Calculated properties

Task: estimate the r2SCAN0 result for Ca7Mn(O2)8 in P1.
Answer: calculated least direct gap 6.13 eV, density 3.40 g/cm³ and energy above competing phases 139 meV/atom

Task: estimate the r2SCAN+rVV10, against HSE06's band edges result for silver-site palladium (Pd<sub>Ag</sub>) in YAg<sub>3</sub>P<sub>2</sub>S<sub>8</sub> in C2/c, monoclinic.
Answer: defect's deepest level, from the nearer band edge 1.40 eV, defect's donor level, below the conduction-band bottom 2.32 eV and dopant acceptor level above the valence-band top 1.57 eV

Task: estimate the r2SCAN+U result for MgTi<sub>3</sub>O<sub>6</sub> in R-3, rhombohedral.
Answer: largest atomic moment 0.45 μB, magnetisation 0.00 T and lead of parallel spins over the best other order -23 meV per magnetic atom

Task: estimate the r2SCAN+rVV10 result for the Mo<sub>3</sub>Al<sub>2</sub>C (310) surface in P4<sub>1</sub>32, cubic.
Answer: work function 4.43 eV

Q: What does r2SCAN meta-GGA give for the PdBi (10-12) surface in P6<sub>3</sub>/mmc, hexagonal?
A: The work function is 4.45 eV.

Task: estimate the HSE06+D3 result for Ag<sub>2</sub>BeSiTe<sub>4</sub> in I-42m, tetragonal.
Answer: calculated least direct gap 1.03 eV and density 5.94 g/cm³

Task: estimate the an optimally tuned hybrid (PBE-based) result for CsInF<sub>3</sub> in Fm-3m, cubic.
Answer: tuned share of exact exchange at short range 49.5 % and spread of the Wannier function that it's tuned on 6.09 Å²

Q: What does r2SCAN meta-GGA give for IrZn15 in P-6m2?
A: The density is 8.75 g/cm³, the energy above competing phases is 28 meV/atom, the cohesive energy is 1.90 eV/atom and the states at Fermi level is 0.21 per eV per atom.

Q: What does r2SCAN+rVV10 give for Y3Pd3InAl2 in Amm2?
A: The formation energy is -0.89 eV per atom.

Task: estimate the HSE06 hybrid DFT result for Ga<sub>27</sub>As<sub>25</sub>N<sub>2</sub> in P1, triclinic.
Answer: calculated band gap 0.86 eV

Task: estimate the r2SCAN meta-GGA result for Zr<sub>6</sub>GaC<sub>4</sub> in P6<sub>3</sub>/mmc, hexagonal.
Answer: density 6.38 g/cm³, energy above competing phases 39 meV/atom, cohesive energy 7.02 eV/atom and states at Fermi level 0.19 per eV per atom

Q: What does r2SCAN+rVV10 give for LaCu<sub>4</sub>Zn<sub>2</sub> in I4/mmm, tetragonal?
A: The calculated band gap is 0.00 eV.

Q: What does r2SCAN meta-GGA give for Ho<sub>2</sub>Al<sub>3</sub>Si<sub>2</sub> in C2/m, monoclinic?
A: The formation energy is -0.59 eV per atom.

Task: estimate the HSE06+D3 result for AgAlTe2 in I-42d.
Answer: net magnetic moment 0.00 μB per atom

Q: What does r2SCAN meta-GGA give for Lu<sub>2</sub>TlC in P6<sub>3</sub>/mmc, hexagonal?
A: The formation energy is -0.56 eV per atom.

Q: What does r2SCAN+rVV10 give for the Y<sub>2</sub>Se (130) surface in Cmcm, orthorhombic?
A: The surface energy is 0.94 J/m².

Task: estimate the r2SCAN meta-GGA result for Mg<sub>6</sub>AuIn<sub>3</sub> in P4/mmm, tetragonal.
Answer: shear modulus 15 GPa and Young's modulus 40 GPa

Task: estimate the r2SCAN+rVV10 result for Y<sub>2</sub>PS in I4<sub>1</sub>/amd, tetragonal (no spin).
Answer: formation energy -2.17 eV per atom

Q: What does r2SCAN+rVV10 give for Cs<sub>2</sub>MgSnTe<sub>4</sub> in I-42m, tetragonal?
A: The density is 4.93 g/cm³, the energy above competing phases is -18 meV/atom and the cohesive energy is 3.06 eV/atom.

Q: What does r2SCAN+rVV10 give for SrAu<sub>5</sub> in P6/mmm, hexagonal?
A: The formation energy is -0.46 eV per atom.

Q: What does GW (G0W0 from r2SCAN) give for Sc<sub>3</sub>IrO<sub>6</sub> in R-3, rhombohedral (start: r²SCAN)?
A: The calculated band gap is 4.09 eV.

Q: What does r2SCAN meta-GGA give for NiRuGa<sub>2</sub> in P4/mmm, tetragonal?
A: The volume is 12.8 Å³ per atom.

Task: estimate the HSE06 hybrid DFT result for GaAl<sub>7</sub>V<sub>24</sub>O<sub>72</sub> in P-1, triclinic.
Answer: calculated band gap 3.89 eV

Q: What does G0W0 with spin-orbit coupling give for Ga<sub>4</sub>GeSb<sub>2</sub>Te in I-42m, tetragonal?
A: The calculated band gap is 0.61 eV.